{"formula": "Ca₃Zn₃Si", "sg": "C2/m", "xc": "r2SCAN", "remark": "metallic, and in good metals electrons carry most of the heat", "Pugh's ratio B/G": 1.74, "longitudinal sound velocity vL [km s⁻¹]": 4.79, "sound velocity vT (shear mode) [km s⁻¹]": 2.74, "mean acoustic wave velocity [km s⁻¹]": 3.04, "Debye temperature [K]": 317, "lower limit of lattice thermal conductivity [W m⁻¹ K⁻¹]": 0.70}
{"formula": "EuY3V4O16", "sg": "C222", "xc": "r2SCAN", "europium 5d occupation number per atom": 1.1, "europium 5d band centre (filled states only, valence band top at zero) [eV]": -2.74, "europium 4f occupation number per atom": 6.1, "europium 4f band centre (filled states only, valence band top at zero) [eV]": -0.74, "yttrium 4d occupation number per atom": 1.1, "yttrium 4d band centre (filled states only, valence band top at zero) [eV]": -2.69}